DFT results

Compound; Space group; System; Functional; Remark; Mean phonon thermal conductivity κ_ph at a temperature of 300 K [W/mK]; Basal-plane (⊥ c) lattice thermal conductivity at room temperature [W/mK]; Lattice thermal conductivity in the c direction at room temperature [W/mK]; Isotropic average of the lattice thermal conductivity tensor at room temperature in the absence of isotopic disorder [W/mK]; expt.
ordered In₀.₅Ga₀.₅N; P3m1; -; PET-OMAD-S (machine-learned potential); -; 72.53; 76.30; 64.98; 75.68; -
Al₂GaScN₄; P4mm; at a pressure of 4 GPa; PET-MAD-S 1.6 (machine-learned potential); -; 9.343; 9.719; 8.591; 9.365; -
Ti₂PbSnO₆; I4mm; -; PET-OMAD-S+D3(BJ) (machine-learned potential); doubtful: it relaxed to a cell whose proportions differ from the given one's by over 8%; 2.960; 3.328; 2.223; 2.968; -
chalcopyrite AgGaSe2; I-42d; -; PET-MAD-S 1.6 (machine-learned potential); -; 0.982; 1.020; 0.907; 0.988; thermal conductivity 0.011 W/(cm K) (chalcopyrite, single crystal), thermal conductivity 1.1 W/(m K) (single crystal, in the basal plane), thermal conductivity 1 W/(m K) (single crystal, along c)